Calculated properties

compound & case & theory & remark & initial-state In 1s core-level binding energy shift relative to the In average in the defect-free film [eV] & initial-state In 1s core-level shift (CLS) from the same atom's binding energy in the pristine structure [eV] \\
\hline
a-InGaZnO4 cooled at a rate of 3 × 10¹² K/s & In atom (bonded to 6 O; 2.82 Å from the defect) at interstitial H (charge -1; as a hydroxyl; nearest metals Zn at 2.3 Å, Ga at 2.3 Å, In at 2.5 Å, Ga at 2.8 Å and In at 2.8 Å) & DFT (r2SCAN) & not checked against measurements; a learned potential made the glass; it may ionize in a larger cell; metals trap two of the electrons, and in HSE06 such forms are almost never as stable as charge +1; without the cell's charged background, about 0.2 eV higher per unit of positive charge; with the core hole its sign may differ & -0.19 & -0.07 \\